Computed values

the gas-phase dissociative electron attachment e⁻ + AlH2(NH3) → AlH2⁻ + NH3 by PBE0-D3(BJ)//ωB97X-D3(BJ) (remark: not checked against measurements) -> thermochemical threshold energy at 0 K 0.02 eV
MeSH adsorbed on Mo(110), with half a layer of O in threefold hollows (2×1), coverage 0.89 per nm², intact by r2SCAN+rVV10 (remark: at best metastable, as a reacted form is lower in r2SCAN+rVV10) -> net Bader charge on the adsorbate 0.12 e, work function change on adsorption -0.82 eV
SiH2Cl2* → SiH2Cl* + Cl* on Si-terminated C54-TiSi2(111) with preadsorbed N(CH3)2 at 3.7 nm⁻², 1.36 nm² cell by optB88-vdW//rev-vdW-DF2 (remark: the same calculation in rev-vdW-DF2 missed its lab check on clean surfaces' barriers; the layer rearranges into a higher form than its reference, and a lower one may exist) -> reverse activation barrier from the separately adsorbed products 1.15 eV, energy of the transition state relative to the gas-phase reactant 0.58 eV
PtLaSi2 [Cmcm], r2SCAN structure, axes c < a < b by PBEsol + Boltzmann transport with a constant mean free path (remark: the same calculation in r2SCAN missed its lab check; so anisotropic that a polycrystal's value can lie far from the mean) -> apparent carrier density from the size of the mean Hall coefficient at 295 K 1.62 ×10²² cm⁻³, Hall mobility at 295 K per nm of mean free path 2.29 cm²/(V s)
aqueous conversion of [Ti(C6H5O7)(OH)3]²⁻ (distorted octahedral, singlet, ligand bound by 1 alcohol O and 2 carboxyl O, protonated at carboxyl O) to [Ti(C6H5O7)(OH)3]²⁻ (octahedral, singlet, ligand bound by 1 alcohol OH and 2 carboxyl O, protonated at coordinated alcohol O), ligand, in any protonation state: citrate by ωB97M-V/SMD//B3LYP-D4 with no outer waters (remark: not checked against measurements) -> standard Gibbs energy change at 25 °C 4.3 kJ/mol
polar orthorhombic ZrO2 with Ge substituting for 6.25% of the cations, clamped to the polar phase's (111) plane at +1% biaxial strain, in its own lowest orientation, one quasi-random Zr30Ge2O64 cell by HSE06 on r2SCAN+rVV10 geometries (remark: not checked against measurements) -> computed band gap (counting any defect levels) 5.47 eV
amorphous SiO2 with one OH group to six Si (modelled as Si36O75H6), reaction Si-OH + NH3 → Si-NH2 + H2O of one molecule with one Si-OH bond, at one 1.61 Å bond picked as typical, with the attacked Si bonded to 4 O, and the leaving O to 1 H and 1 Si at an angle of 125° to the bond by r2SCAN+rVV10 (remark: this method missed its lab check on reaction energies; the glass is a bond-switching model) -> free energy of reaction (each gas at 1 bar, with the by-product removed to the gas, 25 °C) 0.49 eV, free energy of reaction (each gas at 1 bar, with the by-product removed to the gas, 400 °C) 0.46 eV, free energy of reaction (each gas at 1 bar, with the by-product removed to the gas, 900 °C) 0.41 eV
C [Fd-3m], Zn on C's site, in the growth that favours it most, with chemical potentials relative to the elements of 0 eV for Zn and 0.12 eV for C by r2SCAN with HSE06 band edges (remark: not converged with the cell's size; not checked against measurements) -> formation energy with Fermi level at valence band top (charge +2) 8.84 eV, formation energy with Fermi level at valence band top (charge +1) 8.82 eV, formation energy with Fermi level at valence band top (charge 0) 9.98 eV, formation energy with Fermi level at valence band top (charge -1) 12.08 eV, formation energy with Fermi level in mid gap 9.43 eV
InAs (F-43m) at 6.25% Se occupancy of the As site (1.1×10²¹ Se atoms per cm³), periodic array of neutral dopants, at the undoped r2SCAN+rVV10 lattice, no spin-orbit coupling by LAK on r2SCAN geometries (remark: the same calculation in HSE06 missed its lab check) -> computed change in the band gap (undoped host with as many electrons in jellium) -0.014 eV
Sc(C3H2O4)(H2O)4⁺ (aq), octahedral, singlet, ligand bound by 2 carboxyl O; ligand, in any protonation state: malonate by ωB97M-V/SMD//B3LYP-D4 with no outer waters -> lowest Wiberg bond order from Sc to the ligand's carboxyl O 0.55, highest Wiberg bond order from Sc to the ligand's carboxyl O 0.57, lowest Wiberg bond order from Sc to water 0.33, highest Wiberg bond order from Sc to water 0.36
an isolated pair of neutral Mn and Sb atoms, lowest electronic state found by scalar-relativistic r2SCAN -> energy of the next electron configuration found above the lowest (0.35 Å apart) 0.92 eV, energy of the next electron configuration found above the lowest (0.5 Å apart) 0.76 eV, energy of the next electron configuration found above the lowest (0.6 Å apart) 0.21 eV, energy of the next electron configuration found above the lowest (0.7 Å apart) 0.84 eV, energy of the next electron configuration found above the lowest (0.8 Å apart) 0.72 eV, energy of the next electron configuration found above the lowest (0.9 Å apart) 1 eV
H-terminated Si(111), reaction H* + H* → H2(g) (recombinative desorption) at two neighbouring top atoms (Si-H and Ge-H), 1.15 nm² cell by r2SCAN+rVV10 -> H-H distance at the transition state (a bond that the reaction forms) 0.83 Å, Si-H distance at the transition state (a bond that the reaction breaks) 2.16 Å, Ge-H distance at the transition state (a bond that the reaction breaks) 2.22 Å, lower bound on the transition state's imaginary frequency 458 cm-1